Calculated properties

Q: What does r2SCAN give for copper nickel oxide (CuNiO2) [Cmcm]?
A: The formation energy per atom is -0.9 eV per atom.